Calculated properties

rutile-type SiO2, under 4 GPa by GGA-PBEsol (remark: doubtful) → enthalpy relative to the P41212 structure -65.29 meV/atom